Simulation summary

At the PBE0@PBE level, a two-dimensional structure of SnSSe (two monolayers stacked with a 180° twist, selenium above selenium) (remark: doubtful) shows an ionization energy of 7.26 eV. According to HSE06@PBE, SnGeSi₂O₈ in Pm (superlattice with 2/2 periodicity) has a computed band gap of 4.19 eV.